Task: estimate the r²SCAN result for AsNa2NbO6 [C2/c, #15].
Answer: E_f -2.2 eV atom⁻¹

Q: What does HSE06 give for H-type La2Si2O7 [P-1]?
A: The E_f is -3.3 eV atom⁻¹.

Q: What does HSE06+D3 give for BiKMg2Te [Pnma, #62]?
A: The E_f is -0.8 eV atom⁻¹.

Q: What does r²SCAN give for SrYAgS3 [C2/m]?
A: The E_f is -1.9 eV atom⁻¹.